{"compound": "Na4Au2SbAs", "space_group": "Amm2, no. 38", "system": "-1.5% biaxial strain in the (100) plane", "method": "HSE06@PBE", "theoretical direct gap E_g,dir [eV]": 0.708}
{"compound": "Pb5STe4", "space_group": "C2/m, no. 12", "method": "PBEsol", "theoretical electronic band gap [eV]": 0.48}
{"compound": "CoRu3Si4", "space_group": "Pm, no. 6", "method": "LDA", "density of states N(E) averaged over approximately E_F ± 0.2 eV [states/eV per atom]": 0.655, "spin polarization near E_F [%]": 0.12, "largest local spin magnetic moment μ_spin [Bohr magnetons]": 0.342}
{"compound": "Ba2SrTi3O9", "space_group": "Amm2, no. 38", "method": "SevenNet-l3i5 (machine-learned potential)", "E_f [eV per atom]": -3.11}
{"compound": "Pt2Pd3Ge2V3", "space_group": "P3m1, no. 156", "method": "PBEsol", "E_f [eV per atom]": 0.01}
{"compound": "potassium metaarsenite", "space_group": "Pbcm, no. 57", "system": "+2% biaxial strain in the (100) plane, other dimensions held", "method": "PW91", "theoretical electronic band gap [eV]": 3.69}
{"compound": "molybdenum(IV) sulfide", "system": "two-dimensional structure, -1% uniaxial strain along a shortest lattice vector", "method": "HSE06", "conduction band minimum below the vacuum level [eV]": 4.12}
{"compound": "ZrCoGe2Si2", "space_group": "R3m, no. 160", "method": "MACE-MPA-0 (machine-learned potential)", "elastic constant C44 [GPa]": 84.04, "polycrystalline Poisson's ratio ν (Hill average)": 0.290, "polycrystalline P-wave velocity [km s⁻¹]": 5.702, "transverse sound velocity v_t of the polycrystalline aggregate [km s⁻¹]": 3.102, "Debye temperature from elastic wave velocities [K]": 404.8}
{"compound": "HfSSe", "system": "two-dimensional structure, +3.2% uniaxial strain along a shortest lattice vector, other dimensions held", "method": "r²SCAN", "remark": "doubtful", "ionization energy [eV]": 6.00}
{"compound": "In2PAs", "space_group": "P3m1, no. 156", "system": "P3m1 order with 33% unlike pairs", "method": "PBE", "remark": "doubtful: so small a gap may close between the k-points", "theoretical electronic band gap [eV]": 0.08}
{"compound": "EuGa2Ge4", "space_group": "Cmcm, no. 63", "method": "PBE+U", "largest local spin magnetic moment μ_spin [Bohr magnetons]": 6.750}
{"compound": "t-elemental selenium", "system": "+2.4% biaxial strain in the (0001) plane, other dimensions held", "method": "r2SCAN+D3(BJ)", "electron effective mass m* [m0]": 0.24}